{"formula": "(001)-oriented CaCu4P2 surface", "sg": "P4_2/mnm", "case": "7.5 Å film", "xc": "r²SCAN", "average nearest-neighbor distance ⟨dNN⟩ [Å]": 2.363, "vertical distance between the film's topmost and bottommost nuclei [Å]": 5.928, "minimum interatomic distance [Å]": 2.262}
{"formula": "(100)-oriented Ti4VIr3 surface", "sg": "I4/mmm", "case": "10.8 Å film", "xc": "r²SCAN", "average nearest-neighbor distance ⟨dNN⟩ [Å]": 2.605, "vertical distance between the film's topmost and bottommost nuclei [Å]": 8.963, "minimum interatomic distance [Å]": 2.506}
{"formula": "(100)-oriented Mg4Y3Cu2 surface", "sg": "C2/m", "case": "7.7 Å film", "xc": "r²SCAN", "average nearest-neighbor distance ⟨dNN⟩ [Å]": 2.789, "vertical distance between the film's topmost and bottommost nuclei [Å]": 6.073, "minimum interatomic distance [Å]": 2.663}
{"formula": "(010)-oriented LaScNiS3 surface", "sg": "P2_1/m", "case": "3.7 Å film", "xc": "r²SCAN", "average nearest-neighbor distance ⟨dNN⟩ [Å]": 2.367, "vertical distance between the film's topmost and bottommost nuclei [Å]": 3.045, "minimum interatomic distance [Å]": 2.216}
{"formula": "(100)-oriented CrRh8 surface", "sg": "I4/mmm", "case": "8.0 Å film", "xc": "r²SCAN", "average nearest-neighbor distance ⟨dNN⟩ [Å]": 2.552, "vertical distance between the film's topmost and bottommost nuclei [Å]": 6.514, "minimum interatomic distance [Å]": 2.504}
{"formula": "Hf4S7Se", "sg": "Cm", "case": "freestanding sheet, 2 layers", "xc": "r2SCAN+D3(BJ)", "average nearest-neighbor distance ⟨dNN⟩ [Å]": 2.548, "vertical height h between the lowest and highest atoms [Å]": 9.017, "average interlayer spacing [Å]": 5.954}
{"formula": "CuAlSe2", "sg": "P42/m", "case": "(101) surface, 16.7 Å film", "xc": "r²SCAN", "average nearest-neighbor distance ⟨dNN⟩ [Å]": 2.292, "vertical distance between the film's topmost and bottommost nuclei [Å]": 15.77, "minimum interatomic distance [Å]": 2.238}
{"formula": "(001)-oriented CrAsSe surface", "sg": "P2_13", "case": "12.1 Å film", "xc": "PBEsol", "average nearest-neighbor distance ⟨dNN⟩ [Å]": 2.443, "vertical distance between the film's topmost and bottommost nuclei [Å]": 10.41, "minimum interatomic distance [Å]": 2.406}
{"formula": "(001)-oriented RhCo surface", "sg": "P2/m", "case": "6.3 Å film", "xc": "PBEsol", "average nearest-neighbor distance ⟨dNN⟩ [Å]": 2.495, "vertical distance between the film's topmost and bottommost nuclei [Å]": 4.235, "minimum interatomic distance [Å]": 2.463}
{"formula": "(110)-oriented TiNb4Mo5 surface", "sg": "P4/mmm", "case": "9.0 Å film", "xc": "r²SCAN", "average nearest-neighbor distance ⟨dNN⟩ [Å]": 2.694, "vertical distance between the film's topmost and bottommost nuclei [Å]": 6.730, "minimum interatomic distance [Å]": 2.609}
{"formula": "Cd4ZnO5", "sg": "R3m", "case": "(11-20) surface, 3.5 Å film", "xc": "PBEsol", "average nearest-neighbor distance ⟨dNN⟩ [Å]": 2.017, "vertical distance between the film's topmost and bottommost nuclei [Å]": 1.979, "minimum interatomic distance [Å]": 1.807}
{"formula": "(11-20)-oriented CoCu2 surface", "sg": "P-6m2", "case": "6.2 Å film", "xc": "r²SCAN", "average nearest-neighbor distance ⟨dNN⟩ [Å]": 2.401, "vertical distance between the film's topmost and bottommost nuclei [Å]": 4.914, "minimum interatomic distance [Å]": 2.302}